Computed values

optPBE-vdW gives the Bi(As) defect in trigonal MoAs (P3m1) (1 out of 18) a density of states within about 0.4 eV of the Fermi level of 0.502 states/eV per atom.

HISS gives the neutral V(Ni) defect (site 1 of 2) in hexagonal PtNi6Ge (P-6m2) (cell size N_atoms = 24) a density of states within about 0.4 eV of the Fermi level of 0.260 states/eV per atom, a spin polarisation near the Fermi level of -10.34 %, a net spin moment of the cell of 15.24 μB and a largest spin moment on one atom of 0.980 μB.

DFT-r2SCAN gives the neutral V(In) defect (site 3 of 4) in trigonal Au3Ag5In4 (P3m1) (cell size N_atoms = 48) a density of states within about 0.4 eV of the Fermi level of 0.288 states/eV per atom.

DFT-r2SCAN gives the Ta(Hf) defect (site 1 of 2) in orthorhombic Hf2TiVO8 (Pmmm) (1 out of 6) a density of states within about 0.4 eV of the Fermi level of 0.162 states/eV per atom, a spin polarisation near the Fermi level of 84.70 %, a net spin moment of the cell of 4 μB and a largest spin moment on one atom of 1.125 μB.

DFT-HSE06 gives the neutral V(C) defect in hexagonal Ti4AuGaC2 (P-6m2) (cell size N_atoms = 32) (remark: doubtful: the average over energy may be far from the value at the Fermi level itself, and can even change the other way) a density of states within about 0.4 eV of the Fermi level of 0.465 states/eV per atom.

DFT-r2SCAN predicts that the neutral Al(In) defect in tetragonal Zr2InAl (P4/mmm) (cell size N_atoms = 32) (remark: doubtful: the average over energy may be far from the value at the Fermi level itself, and can even change the other way) has a density of states within about 0.4 eV of the Fermi level of 0.632 states/eV per atom.

DFT-r2SCAN predicts that Co substituting for Mn in Mn2Pd4SnSb (R-3m) (1 in 8) has a density of states within about 0.4 eV of the Fermi level of 0.409 states/eV per atom, a spin polarisation near the Fermi level of -10.96 %, a net spin moment of the cell of 33.05 μB and a largest spin moment on one atom of 4.319 μB.

r²SCAN+SOC predicts that the Cu(Au) defect (site 1 of 3) in tetragonal Ca2MgAu4Ga3 (P-4m2) (1 out of 16) has a density of states within about 0.4 eV of the Fermi level of 0.439 states/eV per atom.

HSE12s predicts that the Fe(Ru) defect (site 3 of 6) in tetragonal Ru6NiCu2Al5 (P4mm) (16.7% Fe doping) (remark: doubtful: the cell isn't fully relaxed) has a density of states within about 0.4 eV of the Fermi level of 0.335 states/eV per atom, a spin polarisation near the Fermi level of 1.42 %, a net spin moment of the cell of 2.805 μB and a largest spin moment on one atom of 3.427 μB.

DFT-PBEsol predicts that the neutral Al(Y) defect in tetragonal Y2Cu4GaAl3 (P-4m2) (cell size N_atoms = 30) has a density of states within about 0.4 eV of the Fermi level of 0.442 states/eV per atom.

DFT-r2SCAN predicts that monoclinic Ca3YHf2As6 (C2/m) has a density of states within about 0.4 eV of the Fermi level of 0.272 states/eV per atom.

BEEF-vdW predicts that the neutral Sn(As) defect (site 1 of 2) in trigonal Sn2AsTe (P-3m1) (cell size N_atoms = 36) has a density of states within about 0.4 eV of the Fermi level of 0.424 states/eV per atom.

DFT-r2SCAN gives a neutral W vacancy in TiWB2 (Amm2) (28-atom cell) a density of states within about 0.4 eV of the Fermi level of 0.275 states/eV per atom.

SG4 predicts that orthorhombic La2Au3Cu (Pmm2) has a density of states within about 0.4 eV of the Fermi level of 0.693 states/eV per atom.

DFT-PBEsol gives the Zn(Pt) defect in trigonal Pt2Al3 (P-3m1) (3.57% Zn doping) a density of states within about 0.4 eV of the Fermi level of 0.179 states/eV per atom.

DFT-r2SCAN predicts that the neutral Zn(Pt) defect (4-fold site) in tetragonal Ba2Pt3PdZn4 (P-4m2) (cell size N_atoms = 30) has a density of states within about 0.4 eV of the Fermi level of 0.343 states/eV per atom.

PBEsol+SOC predicts that the neutral v(V) defect in cubic K2VBr6 (Fm-3m) (cell size N_atoms = 36) has a density of states within about 0.4 eV of the Fermi level of 0.818 states/eV per atom, a net spin moment of the cell of 1.875 μB, a largest spin moment on one atom of 0.703 μB and a largest orbital moment on one atom, in size of 0.085 μB.

DFT-r2SCAN predicts that the O(N) defect (next to 3 Sc and 3 Ti) in rhombohedral Sc3Ti5N8 (R-3m) (12.5% O doping) has a density of states within about 0.4 eV of the Fermi level of 0.376 states/eV per atom.

DFT (LDA) predicts that hexagonal Ti3IrRhIn3 (P-6) has a density of states within about 0.4 eV of the Fermi level of 0.650 states/eV per atom.

DFT-PBEsol gives the Br(Te) defect (site 1 of 2) in tetragonal Sc4AsTe3 (I4/mmm) (1 out of 12) a density of states within about 0.4 eV of the Fermi level of 0.619 states/eV per atom.

DFT-r2SCAN gives the Re(Os) defect in tetragonal CsK2OsO4 (I-4m2) (1 out of 4) (remark: doubtful: two programs disagree under PBEsol) a density of states within about 0.4 eV of the Fermi level of 0.265 states/eV per atom, a spin polarisation near the Fermi level of 98.63 % and a net spin moment of the cell of 3 μB.

DFT-r2SCAN predicts that a neutral Ga-on-La antisite in La2GaAl7 (P-4m2) (30-atom cell) has a density of states within about 0.4 eV of the Fermi level of 0.411 states/eV per atom.

TPSS predicts that MoIr3 (P63/mmc) has a density of states within about 0.4 eV of the Fermi level of 0.637 states/eV per atom.

DFT-HSE06 predicts that orthorhombic Sr2CuO3 (Immm) has a density of states within about 0.4 eV of the Fermi level of 0.098 states/eV per atom.

DFT-r2SCAN predicts that tetragonal Hf3Te2 (I4/mmm) has a density of states within about 0.4 eV of the Fermi level of 0.501 states/eV per atom.

r²SCAN+SOC predicts that the neutral Ir(Sn) defect in tetragonal Sr3Ir4Sn4 (I-42m) (cell size N_atoms = 33) has a density of states within about 0.4 eV of the Fermi level of 0.433 states/eV per atom.

DFT-r2SCAN gives monoclinic MoTaAs3 (C2/m) a density of states within about 0.4 eV of the Fermi level of 0.429 states/eV per atom.

DFT-r2SCAN predicts that hexagonal HfTiGe (P-62m) has a density of states within about 0.4 eV of the Fermi level of 0.548 states/eV per atom.

DFT-PBEsol gives tetragonal Ca2CoSn8 (P4/mmm) a density of states within about 0.4 eV of the Fermi level of 0.448 states/eV per atom.

rev-vdW-DF2 gives monoclinic YPt3P (Pm) a density of states within about 0.4 eV of the Fermi level of 0.474 states/eV per atom.

DFT-r2SCAN predicts that the Ru(Cu) defect (next to 4 Al and 4 Cu) in beta1-Cu3Al (Fm-3m) (1 out of 24) has a density of states within about 0.4 eV of the Fermi level of 0.239 states/eV per atom.

DFT-PBEsol predicts that the Mn(Fe) defect in hexagonal Zr5FeSb3 (P63/mcm) (1 out of 4) has a density of states within about 0.4 eV of the Fermi level of 0.731 states/eV per atom, a spin polarisation near the Fermi level of -3.65 %, a net spin moment of the cell of 4.383 μB and a largest spin moment on one atom of 1.378 μB.